First-principles data

B2 lithium auride
functional: PBE
density of states within about 0.2 eV of the Fermi energy: 0.240 states/eV per atom

RuRhAgAl (space group F-43m)
functional: PBEsol
density of states within about 0.2 eV of the Fermi energy: 1.169 states/eV per atom
Fermi velocity averaged over the Fermi surface: 2.883 10⁵ m/s

CsLaS2 (cesium lanthanum sulfide) (space group R-3m), (0001) biaxial strain, ε = +2%
functional: PBEsol
remark: without LO-TO splitting
maximum zone-center phonon frequency (no LO-TO splitting): 230 cm-1

WMo3Te8 (space group Imm2)
functional: rVV10
frequency of the lowest Γ-point optical mode (negative values denote imaginary frequencies): 22.37 cm-1

ordered In0.75Ga1.25NAs (space group P3m1), +0.75% [1-100] uniaxial strain
functional: PBE
elastic strain energy: 0.274 meV atom⁻¹
uniaxial stress (tension positive): 0.627 GPa

chalcopyrite AgAlSe2 (space group I-42d)
functional: PBEsol
elastic modulus C33: 73.17 GPa
elastic modulus C44: 22.11 GPa
isotropic Poisson ratio (VRH): 0.369
isotropic aggregate VP: 4.134 km s⁻¹
polycrystalline shear wave velocity: 1.884 km s⁻¹
ΘD (elastic): 218.9 K

Cs3CoF5 (cesium cobalt fluoride) (space group P4/mbm)
functional: r²SCAN
maximum local spin moment: 2.700 Bohr magnetons

Sc3TlN (scandium thallium nitride) (space group Pm-3m)
functional: MACE-MPA-0 (machine-learned potential)
shear modulus (VRH average): 78.11 GPa
VRH-averaged elastic modulus E: 186.4 GPa
elastic modulus C11: 175.7 GPa
elastic modulus C12: 64.04 GPa
elastic modulus C44: 97.81 GPa
isotropic Poisson ratio (VRH): 0.193